Computed values

compound; space group; method; remark; enthalpy of mixing ΔH_mix from the Cm end members In3GaTe2SeS and Al3GaTe2SeS [meV per atom]
monoclinic GaInAl2Te2SeS; Cm; HISS; doubtful: it includes the strain energy of another functional's geometry; -6.149